Within transition-state theory on r2SCAN+rVV10 (no better than guessing on published processes), the initial uptake of MoCl5 after the inhibitor 3-hexyne (100 Pa; a full layer wherever it stays) on pristine Mo(110) against a methylated amorphous SiO2 model of SiOCH bearing 2.8 Si-CH3 and 1.4 OH groups per nm² (partial pressure of the precursor: 10 Pa) (remark: this method missed its lab check on sticking probabilities; first steps on ideal surfaces, not a film's selectivity; one patch of a glass that a learned potential made; the slab may have a lower form; this approach missed its lab check on selectivity; uptake on Mo(110) is rough) is found to have a log10 of the uptake rate on Mo(110) over that on SiOCH (250 °C) of 3.3.